reaction of adsorbed ZnF with adsorbed H to form adsorbed Zn and adsorbed HF on Rh(111) / rev-vdW-DF2 (remark: the saddle is only one stage's, and another may be higher; DFT didn't follow the whole path) / transition-state Zn–F bond length for the bond being broken: 1.95 Å / d(F–H) at the transition state for the incipient bond: 1.33 Å / magnitude of the imaginary frequency at the transition state in the rigid-slab approximation: 790 cm-1 / net adsorbate charge at the transition state from Bader analysis: 0.27 e / ZPE difference between transition state and initial state: -0.07 eV